We ran DFT-r2SCAN on Au2SnBi (P3m1) and found that its electronic DOS in a window of about ±0.4 eV centered on the Fermi energy is 0.389 states/eV per atom.

When GaAlIn₂Zr₄ (Cmmm) (under biaxial strain of -2% in the (001) plane) is calculated with DFT-r2SCAN (remark: doubtful: the average over energy may be far from the value at the Fermi level itself, and can even change the other way), the electronic DOS in a window of about ±0.4 eV centered on the Fermi energy is 0.609 states/eV per atom.

When Ni₆FeMn (P4/mmm) is calculated with DFT-r2SCAN, the electronic DOS in a window of about ±0.4 eV centered on the Fermi energy is 0.541 states/eV per atom, the near-EF spin polarization is -42.48 % and the maximum site-projected spin moment is 3.572 Bohr magnetons.

When CuAg₃Br₈ (R3̄m) is calculated with AM05, the electronic DOS in a window of about ±0.4 eV centered on the Fermi energy is 0.936 states/eV per atom.

We ran DFT (LDA) on Mg2Ge (Pnma) and found that its electronic DOS in a window of about ±0.4 eV centered on the Fermi energy is 0.203 states/eV per atom and its ΔE (vs. Fm3̄m phase) is 46.53 meV atom⁻¹.

We ran TASK on CuCo₃LuC (P6/mmm) (uniaxially strained by +1.6% along [0001]) and found that its electronic DOS in a window of about ±0.4 eV centered on the Fermi energy is 0.919 states/eV per atom.

When NbCo6Al5 (Cmmm) is calculated with DFT-HSE06, the electronic DOS in a window of about ±0.4 eV centered on the Fermi energy is 0.356 states/eV per atom, the near-EF spin polarization is -9.89 % and the maximum site-projected spin moment is 1.068 Bohr magnetons.

When MoNbSeTe₃ (P6̄m2) is calculated with rev-vdW-DF2, the electronic DOS in a window of about ±0.4 eV centered on the Fermi energy is 0.542 states/eV per atom.

When Al₃Zn₆Sr₃SiGe₂ (C2) is calculated with DFT-PBEsol, the electronic DOS in a window of about ±0.4 eV centered on the Fermi energy is 0.245 states/eV per atom.

When Pb3SnHg2Te6 (Cmmm) is calculated with DFT-PBEsol, the electronic DOS in a window of about ±0.4 eV centered on the Fermi energy is 0.317 states/eV per atom.

We ran HSE12 on TiTaNbHfC₄ (P1̄) (under biaxial strain of -1.6% in the (100) plane) and found that its electronic DOS in a window of about ±0.4 eV centered on the Fermi energy is 0.211 states/eV per atom.

When Cd₂Zr (I4₁/amd) (under biaxial strain of -0.75% in the (001) plane) is calculated with DFT-PBEsol, the electronic DOS in a window of about ±0.4 eV centered on the Fermi energy is 0.868 states/eV per atom, the E_strained − E_unstrained is 0.899 meV atom⁻¹ and the average of the two in-plane principal stresses (tension taken as positive) is -0.830 GPa.